When the (110) Ag1 Ru1 Sc1 Y1 surface in P4mm (11.7 Å film) is calculated with optB88-vdW, the work function is 3.2 eV.

We ran revM06 on ordered CuGa₀.₅Al₀.₅S₂ in Fmm2 and found that its absorption edge at α = 10 μm⁻¹ is 4.961 eV, its reflectance (589 nm) is 15.22 %, its n at 589 nm is 2.280, its imaginary refractive index (589 nm) is 0.000, its n at 193 nm is 2.954 and its imaginary refractive index (193 nm) is 0.596.

We ran SevenNet-l3i5 (machine-learned potential) on a Ru-for-Al substitution (Ru_Al) in Nb₂AlC MAX phase in P6₃/mmc (1 in 8) and found that its substitutional energy is 1.2 eV.

When a neutral Na vacancy defect (Vac_Na) in Cl6 Mo1 Na1 in R3̄ (32-atom cell, from the pure elements) is calculated with DFT (PBEsol), the formation energy E_f is 3.0 eV.

When the (010) surface of Sr2HfTe4 in Pbam (6.6 Å film) is calculated with hybrid DFT (HSE06), the electron affinity χ is 3.5 eV.

When a Pb-for-In substitution (Pb_In) in In2 Mg1 Rh3 in P4/mmm (1 in 8) is calculated with OFR2 (remark: doubtful: it includes the strain energy of another functional's geometry), the substitutional energy is 1.2 eV.

When the (100) Li2 Mn1 O6 Te1 surface in C2 (7.1 Å film) is calculated with DFT (PBEsol) (remark: doubtful: the gap is so narrow that the bands may be crossed or inverted), the calculated bandgap is 0.0 eV.

When a neutral Pd vacancy defect (Vac_Pd) (11-fold site) in Pd6 Sb4 Sr1 in P6̄m2 (33-atom cell, from the pure elements) is calculated with hybrid DFT (HSE06) (remark: doubtful: it includes the strain energy of another functional's geometry), the formation energy E_f is 1.4 eV.

When a S-for-Se substitution (S_Se) (site 2 of 3) in Ge1 Se3 Tl2 in P1̄ (1 in 18) is calculated with hybrid DFT (HSE06), the calculated largest energy gap near the Fermi level is 1.927 eV and the calculated E_gap (HOMO-LUMO) is 1.927 eV. When undoped Ge1 Se3 Tl2 (triclinic, P-1) is measured, the band gap is 1.7 eV.

We ran optB88-vdW on a (001) film of Rh4Pd (about 14 Å thick ({110} on the underlying cubic axes)) and found that its work function is 4.8 eV.

We ran DFT (PBEsol) on the (001) Ag1 Cr1 Sr1 Te3 surface in P2₁/m (9.4 Å film) and found that its magnetic moment per atom is 0.5 μB/atom.

When an ultrathin sheet of phosphonium bromide in P4/nmm (1 layer) is calculated with HSE06+D3, the cell parameter a is 7.002 Å.

We ran DFT (r2SCAN) on Ge substituting for As (site 1 of 5) in InAl3As4 in P-4m2 (12.5% Ge) and found that its cell parameter a is 4.056 Å, its c is 23.54 Å, its ⟨d_NN⟩ (dopant site, 4-fold coordination) is 2.650 Å and its lattice volume change on a per-atom basis is 0.102 %.

When a Bi-for-Au substitution (Bi_Au) in L12 Au₃Cu (1 in 24) is calculated with optB86b-vdW (remark: doubtful), the mean density of states in a window of roughly ±0.4 eV centred on E_F is 0.320 states/eV per atom.

We ran DFT (PBEsol) on Cu1 S3 Sc1 Sn1 in Cmc2₁ (remark: doubtful) and found that its effective mass of electrons is 0.75 m_e.

When a Ge-for-Si substitution (Ge_Si) in C1 La1 Si2 V2 in P4/mmm (1 in 8) is calculated with r2SCAN+SOC, the substitutional energy is 0.0 eV.

We ran DFT (PBEsol) on ordered Hf₀.₇₅Ti₀.₂₅Mo₂ in P4̄m2 and found that its mean density of states in a window of roughly ±0.4 eV centred on E_F is 0.615 states/eV per atom.

When the (001) C1 V2 surface in Pbcn (5.0 Å film) is calculated with DFT (r2SCAN), the work function is 3.6 eV.

We ran r2SCAN+rVV10 on TiTaCo2Al4 in P4mm and found that its mean density of states in a window of roughly ±0.4 eV centred on E_F is 0.613 states/eV per atom.

When the (100) Ag1 Al3 surface in P4/nmm (10.1 Å film) is calculated with DFT (r2SCAN), the surface energy is 1.0 J/m².

We ran DFT (r2SCAN) on a S-for-O substitution (S_O) (4-fold site) in A-type gadolinia (1 in 18) and found that its total spin magnetic moment of the cell is 84 μB and its largest local magnetic moment (spin contribution) is 6.928 μB.

We ran hybrid DFT (HSE06) on the (311) surface of gamma′-Ni3Al in Pm-3m (5.3 Å film) (remark: doubtful: it includes the strain energy of another functional's geometry) and found that its surface energy is 2.2 J/m².

We ran DFT (r2SCAN) on neutral interstitial B (Bᵢ) in uranium borocarbide in Cmcm (24-atom cell) and found that its maximum displacement of a host atom from its unrelaxed position is 0.297 Å.

When S substituting for C in Hf3AlC in Cmcm (1 in 6) is calculated with WC, the mean density of states in a window of roughly ±0.4 eV centred on E_F is 0.577 states/eV per atom.